Simulation summary

compound & case & method & remark & log10 of the backward rate constant in s⁻¹ (300 °C, per site at unit coverages) \\
\hline
bond-breaking step HCOOH* → COOH* + H* on chlorine-precovered molybdenum (110), 5.3 Cl nm⁻² & cell cross-section 1.12 nm^2 & harmonic transition-state theory on RPBE//rev-vdW-DF2 & the barrier may be too high, as the path starts above the reactants' lowest state; the layer rearranges into a higher form than its reference, and a lower one may exist & 6.4 \\